## rhombohedral YOF (R-3m), substitutional vanadium on the yttrium site
DFT-r2SCAN results
distance from the V atom to its nearest neighbour, O (charge +2): 1.72 Å
displacement of the V atom from the lattice site (charge +2): 0.70 Å
distance from the V atom to its nearest neighbour, O (charge +1): 1.78 Å
displacement of the V atom from the lattice site (charge +1): 0.56 Å
distance from the V atom to its nearest neighbour, O (charge 0): 1.96 Å
displacement of the V atom from the lattice site (charge 0): 0.31 Å

## cubic SrTiO3, substitutional vanadium on the titanium site
DFT-HSE06 results
remark: this charge state isn't settled
distance from the V atom to its nearest neighbour, O (charge -3): 1.97 Å
displacement of the V atom from the lattice site (charge -3): 0.01 Å

## tetragonal PbTiO3 (P4mm), vanadium (V, which isn't a vacancy) on Pb's site
DFT-r2SCAN results
distance from the V atom to its nearest neighbour, O (charge +3): 1.60 Å
displacement of the V atom from the lattice site (charge +3): 0.98 Å
distance from the V atom to its nearest neighbour, O (charge +1): 1.95 Å
displacement of the V atom from the lattice site (charge +1): 0.77 Å
distance from the V atom to its nearest neighbour, O (charge 0): 2.00 Å
displacement of the V atom from the lattice site (charge 0): 0.90 Å

## ZrSiO4 (I41/amd), vanadium (V, which isn't a vacancy) on Si's site
DFT-r2SCAN results
distance from the V atom to its nearest neighbour, O (charge -2): 1.87 Å
displacement of the V atom from the lattice site (charge -2): 0.01 Å